Computed values

monoclinic indium protactinium oxide (InPa2O6) (P21/m), without spin polarization
functional: r2SCAN+rVV10
ΔEf: -3.3 eV/atom

monoclinic lanthanum yttrium oxide (LaYO2) (C2/m)
functional: DFT (r2SCAN)
ΔEf: -3.1 eV/atom

triclinic Na14Cd3Sb4O20 (P1), species: H2O
functional: DFT (r2SCAN)
negative of the reaction energy for H2O uptake: 1.37 eV per molecule
H2O uptake by weight in the first reaction step: 2.5 %

IrOsSbTeSeS (Pc)
functional: DFT (r2SCAN)
net spin moment: 0.0 μB per atom

V4Os (R-3m)
functional: DFT (r2SCAN)
mean formation energy of a set of vacancies: 3.04 eV

BaHgS2 (Pa-3)
functional: r2SCAN+rVV10
net spin moment: 0.0 μB per atom

Hf7AsO16 (P1)
functional: DFT (r2SCAN)
B0: 186 GPa

trigonal palladium thorium selenide (Pd2ThSe2) (P-3m1)
functional: DFT (r2SCAN)
volume: 22 Å³ per atom